Simulation summary

Within PET-MAD-S 1.6 (machine-learned potential), the lithium zinc aluminum fluoride LiZnAlF6 (P312) is found to have an E_form of -3.3 eV atom⁻¹. Within PBE+D3(BJ), HgGaSeTe (P-6m2) is found to have an E_form of -0.1 eV atom⁻¹. Within PET-OMat-S (machine-learned potential), HfMn6Sn6 intermetallic (P6/mmm) is found to have an E_form of -0.1 eV atom⁻¹. ordered W0.5Mo0.5SeTe (P-6m2) was studied in rev-vdW-DF2, where its E_form equals -0.3 eV atom⁻¹.